Simulation summary

- WMoO₆ [P4/nmm], under biaxial strain of +3% in the (001) plane, other dimensions fixed: GGA-PBEsol mean distance to the nearest neighbour 1.844 Å, shortest distance from O to its first shell of neighbours 1.738 Å, longest distance from O to its first shell of neighbours 1.947 Å
- Ni₃Ag₃Sn₂ [Pmm2]: PET-OMat-S (machine-learned potential) shear modulus (Hill average) 24.87 GPa, Young's modulus (Hill average) 69.03 GPa, Poisson's ratio (Hill average) 0.388, longitudinal speed of sound in a polycrystal 3.781 km/s, transverse speed of sound in a polycrystal 1.618 km/s, elastic Debye temperature 215.6 K
- Pb₅CdSe₆ [C2/m]: SevenNet-0 (machine-learned potential) shear modulus (Hill average) 19.24 GPa, Young's modulus (Hill average) 50.10 GPa, Poisson's ratio (Hill average) 0.302, longitudinal speed of sound in a polycrystal 2.959 km/s, transverse speed of sound in a polycrystal 1.575 km/s, elastic Debye temperature 170.6 K
- HfTiS6, sheet, -1% biaxial strain in its plane: HSE06 calculated band gap 1.35 eV
- Sb4S3Te3, sheet, +2% biaxial strain in its plane: LAK (remark: doubtful) electron affinity 5.10 eV
- NbSeI₂, 2D sheet: GGA-PBE electron affinity 4.52 eV
- L21 TaFe₂Al: PET-OMat-S (machine-learned potential) volume 12.9 Å³/atom
- SnSiC2 [P-4m2], -0.5% biaxial strain in the (100) plane: GGA-PBEsol volume 12.8 Å³/atom
- KVS₂ [R3m]: SevenNet-0 (machine-learned potential) bulk modulus 51 GPa
- La₂Ag₄ZnGa [R3̄m]: LDA volume 20.6 Å³/atom
- anti-CdCl2-type Cs2O [R-3m], -2.25% biaxial strain in the (0001) plane: GGA-PBEsol (remark: without LO-TO splitting) top optical phonon 306 cm-1
- FeNiSi₂O₆ [R3̄]: GGA-PBE density of states within about 0.2 eV of the Fermi level 0.478 states/eV per atom, spin polarisation near the Fermi level -100 %, largest spin moment on one atom 3.713 μB